At the r²SCAN level, the O–Al complex (O_i–Al_Ga) in InGaZnO4 (space group #10) (Ga and Zn ordered in rows, charge +2, C1 symmetry, local vibrational mode: the 3rd highest of 5, an asymmetric O-O-O stretch) shows a KE(defect O)/KE(mode) of 0.51, a mode kinetic energy fraction on O at 1.48 Å from the defect's O of 0.21 and a mode kinetic energy fraction on O at 1.44 Å from the defect's O of 0.20.
At the transition-state theory on HSE06-D3(BJ)//r²SCAN+rVV10 level, the reaction SiCl4 → SiCl3* + Cl* on dried amorphous SiO2, with strained, exposed Si and 1.4 free OH per nm² (1.45 nm² cell, gas at 10 Pa) (remark: r2SCAN+rVV10 missed its lab check on sticking probabilities; one patch of a glass that a learned potential made; the slab has a lower form; with estimated vibrations) shows a log k (base 10, k in s⁻¹) for the surface reaction from the adsorbed state at 250 °C of 1.9.